CoPTe [P2_13], (001) face, 11.5 Å slab by r2SCAN+rVV10 → electron affinity (EA) 4.7 eV
Ti2Sn [I4/mmm], (001) surface, 18.0 Å film by HSE06 hybrid DFT → calculated band gap Eg 0.0 eV
Ti3Cu2Al4 [C2/m], (010) surface, 8.5 Å film by AM05 (remark: doubtful: it includes the strain energy of another functional's geometry) → surface energy γ 2.0 J m-2
HfZrTiSe6 [Cm] by HSE06+D3 → D_calc 5.932 g/cm3, avg. NN distance rNN 2.603 Å, length of lattice vector a 14.07 Å, b-axis lattice constant 3.688 Å, c 8.956 Å, interaxial angle β in the conventional cell 107.6 °
FrKCl2 [R-3m], (11-20) face, 11.7 Å slab by HSE12s+SOC → calculated direct gap Eg,dir 5.165 eV
Ca3MgIn12 [P4/mmm], neutral Ca vacancy defect (site 1 of 2), 32-atom supercell, referenced to the pure elements by DFT (PBEsol) (remark: doubtful) → energy of formation 2.0 eV
Ti6In2O [P-3m1], (10-10) face, 10.2 Å slab by DFT (PBEsol) → D(E) averaged from about 0.2 eV below to about 0.2 eV above EF 1.303 states/eV per atom
O3-cobalt dioxide by r2SCAN+D3(BJ) → length of lattice vector a 2.775 Å, c 13.21 Å, D_calc 5.144 g/cm3, avg. NN distance rNN 1.852 Å, mean interlayer distance 4.402 Å
Sc4PdZnGa2 [R-3m], (11-20) surface, 11.7 Å film by GAM → workfunction 3.7 eV
Ba2MgAu [R3m], (11-20) face, 14.2 Å slab by vdW-DF-C09 → D(E) averaged from about 0.2 eV below to about 0.2 eV above EF 0.735 states/eV per atom
In3B2P2As3 [Imm2] by r2SCAN meta-GGA → volume per atom 21 A^3/atom
Sr2Zr3O8 [C2/m], (110) face, 11.2 Å slab by MACE-MPA-0+D3(BJ) (machine-learned potential) → surface energy γ 1.1 J m-2